With hybrid DFT (HSE06), we obtain for Ti6Si2C [P-62m] a density of states within about 0.2 eV of the Fermi level of 0.274 states/eV per atom.
Calculations on YZrSnC [P-3m1] (lattice fixed to that of ScZrSnC) with DFT (LDA) yield a density of states within about 0.2 eV of the Fermi level of 0.348 states/eV per atom.